rhombohedral Ta2VMoC4 [R3m, No. 160]
functional: PBEsol
V/N: 10 Å³ per atom

tetragonal Li2InGaTe4 [I-4, No. 82]
functional: HSE06
formation energy: -0.8 eV per atom

cubic Sr2AlNbO6 [Fm-3m, No. 225], -0.8% uniaxial deformation along [110]
functional: r2SCAN+D3(BJ)-ATM
V/N: 12 Å³ per atom

monoclinic CdHg2In3Sb3Te3 [Cm, No. 8]
functional: MACE-MPA-0 (machine-learned potential)
formation energy: -0.2 eV per atom

rhombohedral Pt3Sn2Pb [R32, No. 155]
functional: PBEsol
minimum optical phonon frequency ω_min at the Γ point (imaginary modes negative): 53.62 cm⁻¹

hexagonal La2TeSeH2 [P-6m2, No. 187]
functional: LDA
reciprocal of the direction-averaged inverse hole effective mass: 0.399 m_0

orthorhombic TiVP [Pmmn, No. 59]
functional: HSE06
remark: doubtful: it includes the strain energy of another functional's geometry
formation energy: -1.2 eV per atom

monoclinic CdZn3Se3Te [Cm, No. 8], -3% uniaxial deformation along [001]
functional: PBEsol
calculated direct band gap: 0.422 eV

tetragonal PtNi5 [P4/mmm, No. 123]
functional: EAM (force field)
V/N: 11 Å³ per atom

thortveitite-type Mn2As2O7
functional: TASK
remark: not the ground state
magnetic moment per atom: 0.9 μB per atom

CaLaRh2 [P4/mmm]
functional: PBEsol
remark: without LO-TO splitting
highest optical phonon frequency at Γ: 225 cm⁻¹

MoNiCu [I4mm]
functional: LDA
V/N: 12 Å³ per atom

orthorhombic CdSO4 [Pmn21, No. 31], constrained to the MgSO4 lattice
functional: HSE06
calculated bandgap: 6.0 eV

tetragonal RuRh3Pt4 [P4/mmm, No. 123]
functional: PBEsol
average DOS within approximately ±0.2 eV of the Fermi level: 1.262 states/eV per atom

monoclinic NaLa2CsTe4 [P2/m, No. 10]
functional: GW (G0W0@PBE)
calculated direct band gap: 2.299 eV

Hf2MoAg [P4/mmm]
functional: HSE06
remark: without LO-TO splitting
highest optical phonon frequency at Γ: 207 cm⁻¹

Ag4Zn2Si2Se3S5 [P1]
functional: PBEsol
transverse acoustic velocity v_T in polycrystalline form: 2.034 km s⁻¹
Debye temperature derived from elastic moduli: 245.8 K
reciprocal of the direction-averaged inverse hole effective mass: 0.583 m_0

cubic V2Rh [Fd-3m, No. 227], constrained to the Fe2Rh lattice
functional: r2SCAN+SOC
average DOS within approximately ±0.2 eV of the Fermi level: 0.493 states/eV per atom

triclinic VTa2Nb2 [P-1, No. 2]
functional: HSE06
V/N: 17 Å³ per atom

tetragonal Ga2AlNP2 [I-4m2, No. 119], biaxial ε_∥ = -1.2%, (001) plane
functional: PBEsol
V/N: 17 Å³ per atom

MoGeO2 [C2/m], -3% biaxial strain in the (010) plane
functional: PBEsol+DMFT
largest lasting magnetic moment of any d shell in the paramagnetic regime: 0.111 μ_B
maximum equal-time d-shell moment: 1.624 μ_B
effective mass enhancement: 1.128

Rb3Cu2I5 [Immm]
functional: HSE06
calculated bandgap: 3.3 eV

monoclinic NbWS4 [P2/m, No. 10]
functional: r2SCAN+rVV10
average DOS within approximately ±0.4 eV of the Fermi level: 0.456 states/eV per atom

monoclinic CrGaV2O8 [C2/m, No. 12]
functional: r2SCAN
formation energy: -2.4 eV per atom

zinc-blende NiN
functional: SCAN
V/N: 10 Å³ per atom

orthorhombic B3N2As [C222, No. 21]
functional: HSE06
calculated direct band gap: 1.634 eV

Ra2LaSbO6 [R-3], -0.75% uniaxial strain along [11-20]
functional: PBEsol
orientationally averaged electronic relative permittivity ε_r,∞: 4.475
direction-averaged n(0): 2.115

cubic Mg3HgTe4 [P-43m, No. 215], external pressure of 4 GPa
functional: TASK
calculated bandgap: 2.1 eV

orthorhombic BiNbO4 [Cmc21, No. 36]
functional: LDA
conduction-band effective mass: 0.65 m_0

monoclinic MgSbSe2Br [C2/m, No. 12]
functional: PBEsol
transverse acoustic velocity v_T in polycrystalline form: 1.997 km s⁻¹
Debye temperature derived from elastic moduli: 224.2 K

rhombohedral LaZnPO [R-3m, No. 166]
functional: PBEsol
remark: doubtful
static k value: 20

tetragonal Al2TeSe4 [I4/m, No. 87]
functional: r2SCAN
minimum optical phonon frequency ω_min at the Γ point (imaginary modes negative): 90.32 cm⁻¹
orientationally averaged electronic relative permittivity ε_r,∞: 7.581
direction-averaged n(0): 2.753
n_e − n_o: -0.616